Calculated properties

| Formula | Symmetry | Case | Functional | Result |
|---|---|---|---|---|
| Y5Ge2O12 | C2/m | F at the O position (FO) (site 3 of 4), sublattice concentration 1/24 | PBEsol | electronic density of states near the Fermi level (within about 0.4 eV) 0.571 states/eV per atom |
| Mo2RhPt | P4/mmm | neutral B interstitial, 32-atom cell | r2SCAN | electronic density of states near the Fermi level (within about 0.4 eV) 0.690 states/eV per atom |
| Hf2RhAu3 | P4mm | neutral Rh-on-Au antisite (next to 5 Au and 5 Hf), 24-atom cell | PBEsol | electronic density of states near the Fermi level (within about 0.4 eV) 0.385 states/eV per atom |
| AlNb6HfC4 | P-6m2 | neutral Nb vacancy (VNb) (site 3 of 3), 48-atom supercell | r2SCAN+rVV10 | electronic density of states near the Fermi level (within about 0.4 eV) 0.458 states/eV per atom |
| YZrCo2 | P4/mmm | - | HSE06 | electronic density of states near the Fermi level (within about 0.4 eV) 0.463 states/eV per atom; spin polarisation near the Fermi level 20.64 %; maximum atom-resolved spin moment 1.651 μ_B |
| TaV3Mo4 | Pmmm | - | r2SCAN | electronic density of states near the Fermi level (within about 0.4 eV) 0.813 states/eV per atom |
| Ru2BaAsP | I4mm | neutral As vacancy (VAs), 25-atom supercell | HSE06 | electronic density of states near the Fermi level (within about 0.4 eV) 0.397 states/eV per atom |
| ordered Ba0.5Sr0.5Zn | P4/mmm | neutral interstitial Ba (Ba_i), 32-atom supercell | PBEsol | electronic density of states near the Fermi level (within about 0.4 eV) 0.751 states/eV per atom |